Simulation summary

the reaction Ir(CH2CHCH2)3* → Ir(CH2CHCH2)2(CH2CCH2)* + H* on Ir(211) precovered with 5.5 H per nm², 1.82 nm² cell by rev-vdW-DF2 (remark: this method missed its lab check on clean surfaces' barriers; any barrier to entering the layer is left out) -> energy of the activated complex relative to the reactant in the gas phase -2.94 eV
surface reaction CH3CH2I_ads → C2H5_ads + I_ads on Ru(0001) with 4.9 × 10¹⁴ cm⁻² of preadsorbed I, slab area 1.02 × 10⁻¹⁴ cm² per cell by r²SCAN+rVV10//rev-vdW-DF2 (remark: the same calculation in rev-vdW-DF2 missed its lab check on clean surfaces' barriers; any barrier to entering the layer is left out; further bonds break past the saddle) -> energy of the activated complex relative to the reactant in the gas phase -0.55 eV
reaction MoH2(EtCp)2* → MoH2(cyclo[C(CHCH3)CHCHCHCH])(EtCp)* + H* on Mo(110) precovered with 1.7 (EtCp) per nm², slab area 1.75 × 10⁻¹⁴ cm² per cell by r²SCAN+rVV10//rev-vdW-DF2 (remark: the same calculation in rev-vdW-DF2 missed its lab check on clean surfaces' barriers) -> energy of the activated complex relative to the reactant in the gas phase -3.63 eV, transition-state energy relative to that on the clean surface, both referenced to the gas phase 1.30 eV
the reaction Rh(cod)(Cp)* → Rh(cod)* + (Cp)* on Rh(111) precovered with 7.6 O per nm², 1.57 nm² cell, cod: 1,5-cyclooctadiene by rev-vdW-DF2 (remark: this method missed its lab check on clean surfaces' barriers; the layer has a lower arrangement that the search missed; the search may have missed a lower arrangement of the layer; the path may rise further; any barrier to entering the layer is left out; only an estimate, as no saddle converged) -> energy of the activated complex relative to the reactant in the gas phase -0.45 eV
reaction Ni(iPr-dad)2* → Ni(CH3CH(CH3)NCHCHNC(CH3)CH3)(iPr-dad)* + H* on Al/Ni-terminated NiAl(110) precovered with 8.5 H per nm², 1.64 nm² cell, iPr-dad: 1,4-diisopropyl-1,4-diazabutadiene by RPBE//rev-vdW-DF2 (remark: any barrier to entering the layer is left out) -> energy of the activated complex relative to the reactant in the gas phase 2.06 eV